DFT results

Formula & Symmetry & Case & Functional & Result \\
\hline
TeO3 & R-3c & (10-10) surface, 7.2 Å film & HSE06 & mean nearest-neighbor separation 1.823 angstrom; distance between the top and bottom atomic planes of the slab 8.361 angstrom; min. internuclear distance 1.754 angstrom \\
CuMoTiZr & No. 216 & neutral point defect Ti$_\text{Mo}$, supercell of 32 atoms & HSE12s & DOS near E$_{F}$ (about ±0.4 eV) 0.626 states/eV per atom \\